DFT results

[scalar-relativistic r²SCAN] an isolated pair of neutral Na and Pt atoms, lowest electronic state found, positive if the Pt end is positive: dipole moment μ at an interatomic distance of 0.6 Å = 0.69 D, dipole moment μ at an interatomic distance of 0.7 Å = 1.25 D, dipole moment μ at an interatomic distance of 0.8 Å = -2.56 D, dipole moment μ at an interatomic distance of 0.9 Å = -2.53 D, dipole moment μ at an interatomic distance of 1 Å = 2.44 D, dipole moment μ at an interatomic distance of 1.1 Å = 2.09 D